First-principles data

| Compound | Space group | System | Functional | Remark | Result |
|---|---|---|---|---|---|
| orthorhombic intermetallic Ru$_2$Co$_3$NiAl$_6$ | Pmmm | neutral aluminum vacancy defect (VAl) (next to 6 Al, 4 Co, 2 Ni and 2 Ru), vs. pure elements, 24 atoms/cell | DFT-r2SCAN | - | formation energy 3.86 eV |
| tetragonal intermetallic YAg$_2$Al$_2$ | P4/nmm | (110) slab, slab thickness = 8.5 Å | N12 | - | DOS within ~0.2 eV of E$_F$ 0.614 states/eV per atom |
| monoclinic ordered AlAs$_{0.5}$Sb$_{0.5}$ | C2/m | selenium substituting for antimony (SeSb), sublattice concentration 1/18 | optPBE-vdW | doubtful: it includes the strain energy of another functional's geometry | ΔE$_{sub}$ -1.34 eV |
| monoclinic ordered In$_{0.5}$Al$_{0.5}$S | C2/m | chlorine substituting for sulfur (ClS) (2-fold site), sublattice concentration 1/16 | DFT-HSE06 | - | ΔE$_{sub}$ -0.23 eV |
| orthorhombic InPd$_4$Sb$_3$ (indium palladium antimonide) | Imm2 | (100) slab, slab thickness = 8.1 Å | DFT-r2SCAN | - | avg. NN distance r$_{NN}$ 2.637 Å; slab thickness d between the centres of the outermost atoms 6.361 Å; min. internuclear distance 2.586 Å |
| tetragonal intermetallic CrNi$_3$ | P4/mmm | neutral nickel vacancy defect (VNi) (next to 12 Ni), in the chromium-rich limit, using a cell of 36 atoms | DFT-HSE06 | doubtful: it includes the strain energy of another functional's geometry | formation energy 2.33 eV |
| monoclinic KGaSe$_2$ (potassium gallium selenide) | C2/c | - | DFT-HSE06 | - | calculated largest gap near E$_F$ 3.384 eV; calculated electronic gap between occupied and empty levels 3.384 eV |
| rhombohedral Mg$_2$Cd$_3$SSe$_4$ | R3m | (11$\bar{2}$0) slab, slab thickness = 8.4 Å | DFT-r2SCAN | - | surface energy σ 0.42 J/m² |
| intermetallic Ba$_2$PdGa$_2$ | - | (001) film, thickness: approx. 11 Å, indexing: ordered cell, substitution: In for outermost Ga | MVS | - | E$_{vac}$ − E$_F$ 2.84 eV |
| In7AsSb6 | R3m | neutral Sb vacancy (site 5 of 6), 42-atom cell, from the pure elements | DFT-PBEsol | - | formation energy 2.13 eV |
| rhombohedral ordered Hg$_{0.5}$Zn$_{0.5}$S | R3m | neutral sulfur vacancy defect (VS) (next to 1 Hg and 3 Zn), vs. pure elements, 28 atoms/cell | DFT-HSE06 | doubtful: two programs disagree under PBEsol | formation energy 2.10 eV |
| cubic intermetallic NbRhNi$_4$ | F$\bar{4}$3m | tantalum substituting for niobium (TaNb), sublattice concentration 1/4 | DFT-PBEsol | - | ΔE$_{sub}$ -0.19 eV |
| monoclinic FeCo$_4$PdPt$_5$Cu | Pm | - | DFT-PBEsol | - | magnetic moment 1.05 μB/atom |
| orthorhombic SrFe$_2$ZrO$_6$ (strontium iron zirconium oxide) | Pmn2$_1$ | (010) slab, slab thickness = 11.0 Å | DFT-HSE06 | not the ground state; doubtful: it includes the strain energy of another functional's geometry | surface energy σ 1.48 J/m² |
| orthorhombic intermetallic TiV$_2$Mn | Immm | (100) slab, slab thickness = 4.4 Å | PBEsol+SOC | doubtful | magnetic moment 0.50 μB/atom |
| cubic CoAlSi (cobalt aluminum silicide) | F$\bar{4}$3m | gallium substituting for cobalt (GaCo), sublattice concentration 1/8 | MACE-MPA-0 (machine-learned potential) | - | ΔE$_{sub}$ 0.87 eV |